Simulation summary

According to r2SCAN, Re on Si's site in 4H-SiC (space group P63mc) (on the hexagonal site of Si, net spin 1 μB at charge 0 and 0 μB at charge -1) (remark: such values missed their lab check) has an emission linewidth at 0 K for hole capture by the -1 charge state of 0.30 eV. According to HSE06, Ni on Hf's site in monoclinic HfO2 (space group P21/c) (net spin 1 μB at charge -1 and 2 μB at charge -2) (remark: the spin is unsure; such values missed their lab check) has a full width at half maximum of the emission band at 0 K for electron capture at charge -1 of 0.61 eV. At the r2SCAN level, Ir on Ga's site in wurtzite GaN (space group P63mc) (net spin 2 μB at charge 0 and 3 μB at charge -1) (remark: such values missed their lab check) shows an emission linewidth at 0 K for hole capture by the -1 charge state of 0.35 eV. According to r2SCAN, As on N's site in β-Si3N4 (space group P63/m) (on the N site with 3 Si neighbours at a mean 1.74 Å, net spin 1 μB at charge -1 and 0 μB at charge -2, in a metastable form at charge -1) (remark: one charge is never the lowest (negative U); such values missed their lab check) has a full width at half maximum of the emission band at 0 K for electron capture at charge -1 of 0.56 eV and an emission linewidth at 0 K for hole capture by the -2 charge state of 0.48 eV. According to HISS, Hg(Si) in alpha-quartz silica (total magnetic moment 1 μB for q = -1 and 0 μB for q = -2, metastable configuration at q = -2) (remark: such values missed their lab check) has a full width at half maximum of the emission band at 0 K for electron capture at charge -1 of 0.57 eV and an emission linewidth at 0 K for hole capture by the -2 charge state of 0.55 eV. At the DD-r2SCAN level, Fe(Ga) in IGZO (InGaZnO4) (space group P2/m) (cation-ordered structure, total magnetic moment 4 μB for q = +1 and 5 μB for q = 0) (remark: such values missed their lab check) shows a full width at half maximum of the emission band at 0 K for electron capture at charge +1 of 0.61 eV. According to HSE06, Ta(Ge) in diamond-cubic germanium (overall spin moment 1 μB when the defect charge is 0, 2 μB when it is -1) (remark: such values missed their lab check) has a full width at half maximum of the emission band at 0 K for electron capture at charge 0 of 0.05 eV and an emission linewidth at 0 K for hole capture by the -1 charge state of 0.05 eV. According to HISS, Pt(Hf) in HZO (HfZrO4) (space group Pc) (total magnetic moment 1 μB for q = -1 and 0 μB for q = -2, metastable configuration at q = -1) (remark: the host also self-traps holes; such values missed their lab check) has an emission linewidth at 0 K for hole capture by the -2 charge state of 0.50 eV. According to DD-r2SCAN, Mn on Ga's site in beta-Ga2O3 (space group C2/m) (on the Ga site with 6 O neighbours at a mean 2.00 Å, net spin 3 μB at charge +1 and 4 μB at charge 0) (remark: the host also self-traps holes; such values missed their lab check) has an emission linewidth at 0 K for hole capture by the 0 charge state of 0.57 eV. According to DD-r2SCAN, an Al(Si)-Au(Si) pair in c-silicon (overall spin moment 1 μB when the defect charge is +1, 2 μB when it is 0) (remark: the spin is unsure; such values missed their lab check) has a full width at half maximum of the emission band at 0 K for electron capture at charge +1 of 0.08 eV and an emission linewidth at 0 K for hole capture by the 0 charge state of 0.05 eV. At the r2SCAN level, Rh(Zr) in monoclinic zirconia (overall spin moment 1 μB when the defect charge is 0, 0 μB when it is -1) (remark: the host also self-traps holes; such values missed their lab check) shows an emission linewidth at 0 K for hole capture by the -1 charge state of 0.46 eV. According to HISS, V(O) in zircon-type hafnium silicate (overall spin moment 0 μB when the defect charge is -2, 1 μB when it is -3) (remark: the spin is unsure; a lower electronic state was found; such values missed their lab check) has an emission linewidth at 0 K for hole capture by the -3 charge state of 0.57 eV.